DFT results

formula & space group & case & method & remark & result \\
\hline
Mg3Cd4O7 & R3m & - & MACE-MPA-0 (machine-learned potential) & without LO-TO splitting & highest Γ-point phonon frequency 568 cm-1 \\
InGaAlN3 & P3m1 & -2.25% biaxial strain in the (0001) plane, other dimensions held & PBE & - & theoretical minimum direct energy gap 0.766 eV \\
Na3AsS4 & P-421c & biaxially strained by +2.4% in the (100) plane, cell otherwise fixed & MACE-MPA-0 (machine-learned potential) & - & strain energy 3.904 meV/atom; avg. in-plane stress (+ = tension) 1.086 GPa \\
W2TeO9 & Cmmm & ε_[100] = -1.2%, uniaxial & PBE & - & atomic volume 15.0 Å3/atom \\
GaAl2N3 & P3m1 & ordered P3m1 structure with 17% unlike-atom pairs & LDA & - & formation enthalpy -1.43 eV/atom \\
GaAlO3 & R32 & - & LDA & - & electron effective mass 0.34 m_e \\
SiSn & Fm-3m & - & PBEsol & - & DOS within ~0.2 eV of E_F 0.524 states/eV per atom; average Fermi velocity 12.91 10⁵ m/s; polycrystalline shear modulus in the Voigt-Reuss-Hill approximation 23.76 GPa; Young's modulus (Voigt–Reuss–Hill average) 64.44 GPa; ΔE (vs. P3m1 phase) 126.3 meV/atom; Poisson's ratio (Hill) 0.356 \\
AlBN2 & R3m & +1% biaxial strain in the (0001) plane & PBE & - & atomic volume 8.5 Å3/atom \\
Li2GaAlO4 & C2/m & - & PBE & doubtful & hole eff. mass (directional harmonic avg.) 1.196 m_e \\
CoSeO3F & P21/c & - & PBE+U & - & net spin moment 0.00 μ_B/atom \\
SnSSe & P3m1 & at the lattice parameters of ZrSSe & PBE+D3(BJ) & - & bulk modulus B_0 44 GPa \\
SrCd2Sb2 & P-3m1 & at the lattice parameters of SrMg2Sb2 & HSE03 & doubtful: the step to a band edge, which was taken from another method's bands, may not hold here & theoretical minimum direct energy gap 0.478 eV \\
NbP & I41md & - & AM05 & - & atomic volume 15.5 Å3/atom \\
MoReS4 & P-6m2 & - & PBE & - & DOS within ~0.2 eV of E_F 0.545 states/eV per atom; spin polarisation in the vicinity of the Fermi level 15.28 %; maximum spin magnetic moment on a single atom 0.347 μ_B \\
SbGa2As3 & P3m1 & - & PET-OMAD-S (machine-learned potential) & - & formation enthalpy -0.05 eV/atom \\
AgZn2InSe4 & Pm & - & LDA & - & formation enthalpy -0.46 eV/atom \\